Computed values

[PET-OMAD-S+D3(BJ) (machine-learned potential)] C16H10ZnN4O2 in P-1, at 2 GPa (remark: without LO-TO splitting): highest-frequency Γ mode without LO–TO splitting = 3125 cm⁻¹
[PBEsol] Mn2Fe5Ga in I4/mmm (remark: without LO-TO splitting): highest-frequency Γ mode without LO–TO splitting = 302 cm⁻¹
[SevenNet-l3i5 (machine-learned potential)] RuPdGe2Si2 in R-3m (remark: without LO-TO splitting): highest-frequency Γ mode without LO–TO splitting = 243 cm⁻¹
[PBEsol] TaMo6 in Fmmm (remark: without LO-TO splitting): highest-frequency Γ mode without LO–TO splitting = 263 cm⁻¹
[PBEsol] Y2ScAlO6 in R-3, +1.6% uniaxial strain along [0001], other dimensions held (remark: without LO-TO splitting): highest-frequency Γ mode without LO–TO splitting = 699 cm⁻¹
[PET-OMAD-S (machine-learned potential)] Pb2HgSnS4 in R-3m (remark: without LO-TO splitting): highest-frequency Γ mode without LO–TO splitting = 223 cm⁻¹
[optB88-vdW] 1T-HfSe2 in P-3m1 (remark: without LO-TO splitting): highest-frequency Γ mode without LO–TO splitting = 209 cm⁻¹
[PBEsol] InAl2P2Sb in Cm (remark: without LO-TO splitting): highest-frequency Γ mode without LO–TO splitting = 432 cm⁻¹
[PET-MAD-S 1.6 (machine-learned potential)] Cd5Hg2Te7 in R3m (remark: without LO-TO splitting): highest-frequency Γ mode without LO–TO splitting = 155 cm⁻¹
[MACE-MPA-0+D3(BJ) (machine-learned potential)] SrNiSO6 in P312 (remark: without LO-TO splitting): highest-frequency Γ mode without LO–TO splitting = 719 cm⁻¹
[MACE-MPA-0 (machine-learned potential)] FePdNi in I4mm (remark: without LO-TO splitting): highest-frequency Γ mode without LO–TO splitting = 248 cm⁻¹
[MACE-MPA-0 (machine-learned potential)] Sr4Cu4TeSSe4 in P-1 (remark: without LO-TO splitting): highest-frequency Γ mode without LO–TO splitting = 294 cm⁻¹
[PET-OMAD-S (machine-learned potential)] BaYCuS2Te in Cmcm (remark: without LO-TO splitting): highest-frequency Γ mode without LO–TO splitting = 273 cm⁻¹
[PBEsol] Ruddlesden–Popper K2SrTa2O7 (remark: without LO-TO splitting): highest-frequency Γ mode without LO–TO splitting = 795 cm⁻¹
[SevenNet-l3i5 (machine-learned potential)] Ti3WCo2Ge3 in Amm2 (remark: without LO-TO splitting): highest-frequency Γ mode without LO–TO splitting = 306 cm⁻¹
[PBEsol] In3GaN3Sb in Amm2 (remark: without LO-TO splitting): highest-frequency Γ mode without LO–TO splitting = 529 cm⁻¹
[PBEsol] Ti3S in P6_322 (remark: without LO-TO splitting): highest-frequency Γ mode without LO–TO splitting = 513 cm⁻¹
[SevenNet-0 (machine-learned potential)] CuCNO in P6_3mc (remark: without LO-TO splitting): highest-frequency Γ mode without LO–TO splitting = 2322 cm⁻¹
[MACE-MPA-0 (machine-learned potential)] HfTiSi4C6 in Cm (remark: without LO-TO splitting): highest-frequency Γ mode without LO–TO splitting = 616 cm⁻¹
[MACE-MPA-0 (machine-learned potential)] Zr4ZnCdS in P-1 (remark: without LO-TO splitting): highest-frequency Γ mode without LO–TO splitting = 373 cm⁻¹
[SevenNet-l3i5 (machine-learned potential)] ScNi4Cu in F-43m (remark: without LO-TO splitting): highest-frequency Γ mode without LO–TO splitting = 389 cm⁻¹
[EAM (force field)] Ag7Cu in Pmmm (remark: without LO-TO splitting): highest-frequency Γ mode without LO–TO splitting = 187 cm⁻¹
[PBEsol] Zr2CoPdSi2 in C2/m (remark: without LO-TO splitting): highest-frequency Γ mode without LO–TO splitting = 405 cm⁻¹
[rVV10] CH7F5N6O2S in P-1 (remark: without LO-TO splitting): highest-frequency Γ mode without LO–TO splitting = 3549 cm⁻¹